DFT results

m-hafnia, defect pair of a F dopant on an O site and an In dopant on a Hf site, charge +1, spin 1/2, on the O site with 3 Hf at a mean 2.08 Å, about C1 symmetry, nucleus: Hf with 7 O at 2.04 to 2.20 Å, 2.14 Å from the atom with the most spin | PBEsol on HSE06 geometries | net unpaired spin inside the atomic Voronoi polyhedron -0.011 electrons